First-principles data

Formula  Symmetry  Functional  ε1 at 633 nm  Imaginary part of the dielectric function at 633 nm
La2Pt4AgP3  P-4m2  r2SCAN  8.1  14
CoIn2  P4/mmm  r2SCAN  2.7  22